At the r2SCAN+rVV10 level, Ba8PtN2 in C2/m shows a ħω_p of 1.23 eV, a root-mean-square Fermi velocity of 2.55 ×10⁵ m/s, a product of electrical resistivity ρ and carrier mean free path λ of 91.7 ×10⁻¹⁶ Ω m², a smallest principal plasma frequency of 0.94 eV, a largest intraband plasma frequency of 1.57 eV and a best-axis ρλ of 61.3 ×10⁻¹⁶ Ω m². At the r2SCAN level, Hf4Ni15Al in P4/mmm shows a ħω_p of 1.97 eV, a root-mean-square Fermi velocity of 2.55 ×10⁵ m/s, a product of electrical resistivity ρ and carrier mean free path λ of 47.8 ×10⁻¹⁶ Ω m², a smallest principal plasma frequency of 1.35 eV, a largest intraband plasma frequency of 2.22 eV and a best-axis ρλ of 36.7 ×10⁻¹⁶ Ω m². According to r2SCAN, Y3Ga3Si2 in Cmcm has a ħω_p of 2.90 eV, a root-mean-square Fermi velocity of 3.88 ×10⁵ m/s, a product of electrical resistivity ρ and carrier mean free path λ of 24.4 ×10⁻¹⁶ Ω m², a smallest principal plasma frequency of 2.81 eV, a largest intraband plasma frequency of 3.07 eV and a best-axis ρλ of 21.3 ×10⁻¹⁶ Ω m². At the r2SCAN level, CaTiPt2Ga2 in P-3m1 shows a ħω_p of 4.43 eV, a root-mean-square Fermi velocity of 5.12 ×10⁵ m/s, a product of electrical resistivity ρ and carrier mean free path λ of 14.2 ×10⁻¹⁶ Ω m², a smallest principal plasma frequency of 3.82 eV, a largest intraband plasma frequency of 4.71 eV and a best-axis ρλ of 13.4 ×10⁻¹⁶ Ω m². At the r2SCAN+rVV10 level, YSc2Sb in Cmcm shows a ħω_p of 1.74 eV, a root-mean-square Fermi velocity of 1.79 ×10⁵ m/s, a product of electrical resistivity ρ and carrier mean free path λ of 33.5 ×10⁻¹⁶ Ω m², a smallest principal plasma frequency of 0.99 eV, a largest intraband plasma frequency of 2.37 eV and a best-axis ρλ of 19.7 ×10⁻¹⁶ Ω m². According to r2SCAN, CaGa2 in Imma has a ħω_p of 3.27 eV, a root-mean-square Fermi velocity of 5.81 ×10⁵ m/s, a product of electrical resistivity ρ and carrier mean free path λ of 28.9 ×10⁻¹⁶ Ω m², a smallest principal plasma frequency of 2.71 eV, a largest intraband plasma frequency of 3.69 eV and a best-axis ρλ of 23.8 ×10⁻¹⁶ Ω m². At the r2SCAN level, TiRu4Si3 in Pmmm shows a ħω_p of 2.41 eV, a root-mean-square Fermi velocity of 4.38 ×10⁵ m/s, a product of electrical resistivity ρ and carrier mean free path λ of 41.4 ×10⁻¹⁶ Ω m², a smallest principal plasma frequency of 1.65 eV, a largest intraband plasma frequency of 3.09 eV and a best-axis ρλ of 28.5 ×10⁻¹⁶ Ω m². At the r2SCAN level, ordered Ba0.25Sr0.75Ag in Im-3m shows a ħω_p of 4.70 eV, a root-mean-square Fermi velocity of 5.77 ×10⁵ m/s and a product of electrical resistivity ρ and carrier mean free path λ of 13.4 ×10⁻¹⁶ Ω m². At the r2SCAN level, CaMgIrGe2 in I-4m2 shows a ħω_p of 3.64 eV, a root-mean-square Fermi velocity of 4.05 ×10⁵ m/s, a product of electrical resistivity ρ and carrier mean free path λ of 16.4 ×10⁻¹⁶ Ω m², a smallest principal plasma frequency of 3.06 eV, a largest intraband plasma frequency of 3.90 eV and a best-axis ρλ of 14.3 ×10⁻¹⁶ Ω m². According to r2SCAN, Sr3Ir4Al4 in I-43m has a ħω_p of 2.52 eV, a root-mean-square Fermi velocity of 3.30 ×10⁵ m/s and a product of electrical resistivity ρ and carrier mean free path λ of 27.7 ×10⁻¹⁶ Ω m². At the r2SCAN+rVV10 level, YTeSe in Immm shows a ħω_p of 4.16 eV, a root-mean-square Fermi velocity of 10.4 ×10⁵ m/s, a product of electrical resistivity ρ and carrier mean free path λ of 36.9 ×10⁻¹⁶ Ω m², a smallest principal plasma frequency of 0.31 eV, a largest intraband plasma frequency of 6.94 eV and a best-axis ρλ of 15.4 ×10⁻¹⁶ Ω m². According to r2SCAN, CaNiGa in P4/nmm has a ħω_p of 4.28 eV, a root-mean-square Fermi velocity of 4.44 ×10⁵ m/s, a product of electrical resistivity ρ and carrier mean free path λ of 12.5 ×10⁻¹⁶ Ω m², a smallest principal plasma frequency of 2.94 eV, a largest intraband plasma frequency of 4.81 eV and a best-axis ρλ of 9.89 ×10⁻¹⁶ Ω m². At the r2SCAN+rVV10 level, CoRhTe4 in P2/m shows a ħω_p of 4.40 eV, a root-mean-square Fermi velocity of 6.02 ×10⁵ m/s, a product of electrical resistivity ρ and carrier mean free path λ of 16.2 ×10⁻¹⁶ Ω m², a smallest principal plasma frequency of 3.33 eV, a largest intraband plasma frequency of 4.95 eV and a best-axis ρλ of 12.8 ×10⁻¹⁶ Ω m². At the r2SCAN level, NbRuGe in Pnma shows a ħω_p of 3.10 eV, a root-mean-square Fermi velocity of 2.76 ×10⁵ m/s, a product of electrical resistivity ρ and carrier mean free path λ of 15.7 ×10⁻¹⁶ Ω m², a smallest principal plasma frequency of 2.61 eV, a largest intraband plasma frequency of 3.73 eV and a best-axis ρλ of 12.0 ×10⁻¹⁶ Ω m². At the r2SCAN level, AuSn2 in R-3m shows a ħω_p of 7.43 eV, a root-mean-square Fermi velocity of 11.3 ×10⁵ m/s, a product of electrical resistivity ρ and carrier mean free path λ of 10.8 ×10⁻¹⁶ Ω m², a smallest principal plasma frequency of 6.49 eV, a largest intraband plasma frequency of 7.86 eV and a best-axis ρλ of 9.89 ×10⁻¹⁶ Ω m². At the r2SCAN level, VB3 in Amm2 shows a ħω_p of 4.07 eV, a root-mean-square Fermi velocity of 3.93 ×10⁵ m/s, a product of electrical resistivity ρ and carrier mean free path λ of 12.4 ×10⁻¹⁶ Ω m², a smallest principal plasma frequency of 3.31 eV, a largest intraband plasma frequency of 4.58 eV and a best-axis ρλ of 9.79 ×10⁻¹⁶ Ω m². At the r2SCAN level, hafnium indium carbide (Hf2InC) in R3m shows a ħω_p of 3.96 eV, a root-mean-square Fermi velocity of 7.20 ×10⁵ m/s, a product of electrical resistivity ρ and carrier mean free path λ of 23.2 ×10⁻¹⁶ Ω m², a smallest principal plasma frequency of 1.37 eV, a largest intraband plasma frequency of 4.75 eV and a best-axis ρλ of 16.1 ×10⁻¹⁶ Ω m². According to r2SCAN, CuAg2Zn3 in Cmmm has a ħω_p of 7.67 eV, a root-mean-square Fermi velocity of 12.1 ×10⁵ m/s, a product of electrical resistivity ρ and carrier mean free path λ of 10.6 ×10⁻¹⁶ Ω m², a smallest principal plasma frequency of 6.93 eV, a largest intraband plasma frequency of 8.31 eV and a best-axis ρλ of 9.28 ×10⁻¹⁶ Ω m². According to r2SCAN, TaNbB in Cmcm has a ħω_p of 5.49 eV, a root-mean-square Fermi velocity of 5.62 ×10⁵ m/s, a product of electrical resistivity ρ and carrier mean free path λ of 9.58 ×10⁻¹⁶ Ω m², a smallest principal plasma frequency of 4.09 eV, a largest intraband plasma frequency of 6.43 eV and a best-axis ρλ of 7.17 ×10⁻¹⁶ Ω m². At the r2SCAN+rVV10 level, SnTeSe in Pmn21 shows a ħω_p of 1.22 eV, a root-mean-square Fermi velocity of 3.89 ×10⁵ m/s, a product of electrical resistivity ρ and carrier mean free path λ of 136 ×10⁻¹⁶ Ω m², a smallest principal plasma frequency of 1.01 eV, a largest intraband plasma frequency of 1.55 eV and a best-axis ρλ of 82.7 ×10⁻¹⁶ Ω m². According to r2SCAN, ZrPd8Al2 in Immm has a ħω_p of 4.19 eV, a root-mean-square Fermi velocity of 5.41 ×10⁵ m/s, a product of electrical resistivity ρ and carrier mean free path λ of 16.7 ×10⁻¹⁶ Ω m², a smallest principal plasma frequency of 3.66 eV, a largest intraband plasma frequency of 4.72 eV and a best-axis ρλ of 14.0 ×10⁻¹⁶ Ω m². According to r2SCAN, HoMn4Al8 in I4/mmm has a ħω_p of 2.60 eV, a root-mean-square Fermi velocity of 3.70 ×10⁵ m/s, a product of electrical resistivity ρ and carrier mean free path λ of 28.3 ×10⁻¹⁶ Ω m², a smallest principal plasma frequency of 2.31 eV, a largest intraband plasma frequency of 3.11 eV and a best-axis ρλ of 19.6 ×10⁻¹⁶ Ω m². According to r2SCAN, Ca2AuZn4Si3 in P-4m2 has a ħω_p of 4.51 eV, a root-mean-square Fermi velocity of 7.80 ×10⁵ m/s, a product of electrical resistivity ρ and carrier mean free path λ of 20.8 ×10⁻¹⁶ Ω m², a smallest principal plasma frequency of 2.44 eV, a largest intraband plasma frequency of 5.25 eV and a best-axis ρλ of 15.9 ×10⁻¹⁶ Ω m². At the r2SCAN level, Ca2Ni4CuGe3 in P-4m2 shows a ħω_p of 4.68 eV, a root-mean-square Fermi velocity of 4.76 ×10⁵ m/s, a product of electrical resistivity ρ and carrier mean free path λ of 11.0 ×10⁻¹⁶ Ω m², a smallest principal plasma frequency of 3.76 eV, a largest intraband plasma frequency of 5.07 eV and a best-axis ρλ of 9.10 ×10⁻¹⁶ Ω m².